DFT results

When H3AlO3 in P212121 (under biaxial strain of -1% in the (001) plane) is calculated with LDA, the average electron effective mass is 0.44 mₑ. We ran PBE on ordered HfSn0.5Si0.5O4 in I-4m2 and found that its average electron effective mass is 0.58 mₑ. We ran PBE+D3(BJ) on RbPbI2Br in Pmmm and found that its average electron effective mass is 0.24 mₑ. When PbZrO3 in Amm2 (-1% biaxial strain in the (001) plane) is calculated with PBE, the average electron effective mass is 0.36 mₑ.